Simulation summary

[r2SCAN meta-GGA] hexagonal SmAgPb (P6_3mc, No. 186): Ag-site V_zz = 1.69 ×10²¹ V/m², η_Q(Ag) = 0.00, Pb-site V_zz = 13.3 ×10²¹ V/m², η_Q(Pb) = 0.00
[r2SCAN meta-GGA] tetragonal BaPdInGe2 (I4mm, No. 107): calculated electronic band gap = 0.00 eV
[r²SCAN+rVV10] TlF5 (Cm): ΔH_f = -1.32 eV per atom
[r2SCAN meta-GGA] tetragonal Sr2PdAg3Sn4 (P-4m2, No. 115): ΔH_f = -0.44 eV per atom
[r²SCAN+rVV10] monoclinic Cu2HfSe3 (P2_1/m, No. 11): energy above the convex hull = 44 meV atom⁻¹, E_coh = 4.65 eV per atom, ρ = 7.00 g/cm³, formation energy per atom including spin-orbit coupling = -0.804 eV per atom
[r²SCAN+rVV10] triclinic C13H14N2O5S (P-1, No. 2): hole effective mass at 20° from the c* axis = 3.5 m0, hole effective mass at 20 degrees from the crystallographic a direction = 21 m0
[r2SCAN meta-GGA] orthorhombic VRh3Pt2 (Cmmm, No. 65): unscreened plasma energy of the conduction electrons = 5.02 eV, smallest eigenvalue of the unscreened plasma frequency tensor = 3.79 eV, plasmonic figure of merit −ε′/ε″ at 633 nm = 0.66, solar-weighted absorptance of an optically thick sample = 24 %, visible transmittance T_vis at a film thickness of 10 nm = 10 %, spectral extent of optical hyperbolicity = 0.00 eV
[r2SCAN meta-GGA] rhombohedral MgOsF6 (R-3, No. 148): cohesive energy with SOC = 4.46 eV per atom
[r2SCAN meta-GGA] trigonal K3Ac(BO3)2 (P-3m1, No. 164): ΔH_f = -2.63 eV per atom
[r²SCAN+rVV10] orthorhombic GaCrTe3 (Pnma, No. 62): Pugh ratio (K/G) = 1.72, longitudinal sound velocity = 2.98 km s⁻¹, transverse sound velocity = 1.71 km s⁻¹, v_m = 1.90 km s⁻¹, Debye temperature θ_D = 183 K, minimum phonon thermal conductivity = 0.37 W/(m K)
[r²SCAN+SOC] monoclinic Ag2PdO2 (C2/m, No. 12): magnitude of the valence-band spin splitting = 0.00 meV, VB spin-splitting coefficient α = 0.00 eV Å, spin-orbit-induced spin splitting in the conduction band = 0.00 meV, SOC-induced spin-splitting parameter α (conduction band) = 0.00 eV Å
[r2SCAN meta-GGA] cubic CaSn3 (Pm-3m, No. 221): d_NN(Ca–Sn) = 3.35 angstrom
[r²SCAN+U] CdNpMoO6 (P42nm): ΔH_f = -2.25 eV per atom
[r2SCAN meta-GGA] CaMn2Ga9 (P6/mmm): number of 3d electrons per manganese atom in filled states = 5.9, occupied Mn 3d band centre relative to E_F = -2.10 eV, number of 4s electrons per gallium atom in filled states = 1.1, occupied Ga 4s band centre relative to E_F = -6.06 eV, number of 4p electrons per gallium atom in filled states = 2.1, occupied Ga 4p band centre relative to E_F = -3.58 eV
[r2SCAN meta-GGA] orthorhombic Zr3PbO (Cmcm, No. 63): d_NN(Zr–O) = 2.31 angstrom, d_NN(Zr–Pb) = 2.98 angstrom
[r2SCAN meta-GGA] Y4ScIr5 (P4/mmm): worst-axis ρ_0λ = 21.2 ×10⁻¹⁶ Ω m²